Calculated properties

1. Ga2SeS, neutral selenium vacancy defect in a sheet, 36-atom cell: DFT (PBE) distance between the outermost atomic planes 4.990 angstrom, mean outward relaxation of the nearest neighbours around the defect -0.274 angstrom, largest atomic shift in the host crystal 0.336 angstrom